Task: estimate the ωB97M-V/SMD//B3LYP-D4 result for the fourth transition state in the aqueous cleavage of the Ge-Ge bond of Ge(GeH3)F2-GeH3 (a cluster model of germanium) by F⁻ (3 further explicit waters, etchant at 1 mol/L, associative path; at this point: H transfer).
Answer: intrinsic atomic orbital charge on the central Ge 1.46 e and intrinsic atomic orbital charge on the leaving Ge -0.14 e

Task: estimate the ωB97M-V/SMD//B3LYP-D4 result for the second intermediate in the aqueous cleavage of the Ge-Si bond of Ge(SiH3)(OH)2-SiH3 (a cluster model of SiGe) by HF2⁻ (no further explicit waters, etchant at 1 mol/L, associative path; at this point: with the bond broken and a new group on the center).
Answer: intrinsic atomic orbital charge on the central Ge 1.38 e, intrinsic atomic orbital charge on the leaving Si -0.25 e and Ge-F Wiberg bond order (new bond) 0.58

Q: What does ωB97M-V/SMD//B3LYP-D4 give for the second intermediate in the aqueous cleavage of the Ge-Ge bond of Ge(GeH3)F2-GeH3 (a cluster model of germanium) by HF2⁻ (3 further explicit waters, etchant at 1 mol/L, associative path; at this point: with the bond broken and a new group on the center)?
A: The intrinsic atomic orbital charge on the central Ge is 1.49 e and the intrinsic atomic orbital charge on the leaving Ge is -0.38 e.

Task: estimate the ωB97M-V/SMD//B3LYP-D4 result for the fourth transition state in the aqueous oxidation of the Ge-Sn bond of GeF3-SnH3 (a cluster model of GeSn) by peracetic acid (3 further explicit waters, etchant at 1 mol/L, multistep oxidation; at this point: Sn-O forms and Sn-O breaks).
Answer: intrinsic atomic orbital charge on the central Ge 1.00 e and intrinsic atomic orbital charge on the leaving Sn 1.02 e

Task: estimate the ωB97M-V/SMD//B3LYP-D4 result for TS3 (aqueous Ge–Si cleavage by NH$_{2}$O⁻, Ge(SiH$_{3}$)(OH)$_{2}$-SiH$_{3}$ cluster model of SiGe) (3 further explicit waters, etchant at 1 mol/L, associative path; at this point: H transfer).
Answer: intrinsic atomic orbital charge on the central Ge 1.27 e and intrinsic atomic orbital charge on the leaving Si -0.04 e

Task: estimate the ωB97M-V/SMD//B3LYP-D4 result for the intermediate in the aqueous cleavage of the Ge-Ge bond of GeH(GeH3)(SiH3)-GeH3 (a cluster model of SiGe) by OH⁻ (3 further explicit waters, etchant at 1 mol/L, direct path with no adduct; at this point: with the bond broken and a new group on the center).
Answer: intrinsic atomic orbital charge on the central Ge 0.50 e, intrinsic atomic orbital charge on the leaving Ge -0.39 e and Ge-O Wiberg bond order (new bond) 0.71

Task: estimate the ωB97M-V/SMD//B3LYP-D4 result for the fifth transition state in the aqueous oxidation of the Ge-Sn bond of GeF3-SnH3 (a cluster model of GeSn) by peracetic acid (3 further explicit waters, etchant at 1 mol/L, multistep oxidation; at this point: Ge-O forms and O-O breaks).
Answer: intrinsic atomic orbital charge on the central Ge 1.08 e, intrinsic atomic orbital charge on the leaving Sn 1.03 e and Ge-O Wiberg bond order (forming bond) 0.29

Q: What does ωB97M-V/SMD//B3LYP-D4 give for the second intermediate in the aqueous cleavage of the Ge-H bond of GeH(GeH3)F-H (a cluster model of germanium) by OH⁻ (3 further explicit waters, etchant at 1 mol/L, associative path; at this point: with the bond broken and a new group on the center)?
A: The intrinsic atomic orbital charge on the central Ge is 1.07 e, the intrinsic atomic orbital charge on the leaving H is -0.57 e and the Ge-O Wiberg bond order (new bond) is 0.84.